Simulation summary

Compound, Case, Functional, Remark, Result
low-density amorphous InGaZnO4 (5.53 g/cm³), "O atom (of a hydroxyl; neighbours In at 2.13 Å (which has 6 O), In at 2.13 Å (5 O); H at 0.972 Å; 0.97 Å from the defect) at interstitial H (charge +1; as a hydroxyl; nearest metals In at 2.6 Å, In at 2.7 Å, Zn at 2.8 Å, Zn at 3.0 Å and In at 3.1 Å)", LAK ΔSCF on r²SCAN geometries, "a learned potential made the glass; without the cell's charged background, about 0.2 eV higher per unit of positive charge", ΔBE(O 1s) relative to the O mean in the defect-free film 2.09 eV
alpha-quartz silica, "Sn_Si–v_O complex, charge +2, atom: O with 3 Si at 1.77 to 1.84 Å, 1.8 Å from the defect", PBEsol ΔSCF on r²SCAN geometries, such values missed their lab check; an unsure alignment, O 1s core-level shift relative to the perfect crystal 3.29 eV
"metal–insulator–metal stack of o-Hf0.5Zr0.5O2 and two W(001) contacts, enriched in oxygen by 6.0 atoms per nm²", added O atom (bonded to 4 W at 1.95 to 2.12 Å; in the electrode's outer plane that the polarization points away from) at interstitial O (in the electrode's outer plane that the polarization points away from) in a stack, PBEsol ΔSCF on r²SCAN geometries, "atoms' shifts narrowly missed their lab check; one small model of the interface; the stack has a lower, rebuilt form; the shift's zero is unsure by a few tenths of an eV", core-level O 1s binding-energy shift (relative to the mean line 3 to 5.5 Å from the metal in the orthorhombic Hf0.5Zr0.5O2 without the defect) 1.53 eV; initial-state part of the O 1s shift (relative to the mean line 3 to 5.5 Å from the metal in the orthorhombic Hf0.5Zr0.5O2 without the defect) 2.14 eV; final-state (screening) part of the O 1s shift (relative to the mean line 3 to 5.5 Å from the metal in the orthorhombic Hf0.5Zr0.5O2 without the defect) -0.61 eV
amorphous Al2O3 bearing 7.2 OH groups per square nanometer, "O atom (bonded to C, and to Al of the surface) of intact adsorbed RuCpEt(CO)2, coverage 0.90 per nm²", PBEsol ΔSCF on r²SCAN+rVV10 geometries, "not checked against measurements; one small patch, and a learned potential made the glass; the surface is metastable, as it has a lower form", core-level O 1s binding-energy shift (relative to O bonded to C in gaseous RuCpEt(CO)2) 0.05 eV
amorphous In-Ga-Zn oxide (In:Ga:Zn = 3:1:1), "O atom (neighbours Ga at 1.92 Å (which has 4 O), Zn at 1.99 Å (4 O), In at 2.15 Å (5 O), In at 2.48 Å (6 O); 2.55 Å from the defect) at an O vacancy (charge 0; the missing O was bonded to 2 In, 1 Ga and 1 Zn; nearest metals In at 1.4 Å, Ga at 1.7 Å, Zn at 2.5 Å, In at 2.5 Å and In at 3.7 Å)", r²SCAN ΔSCF, not checked against measurements; a learned potential made the glass, ΔBE(O 1s) relative to the O mean in the defect-free film 0.27 eV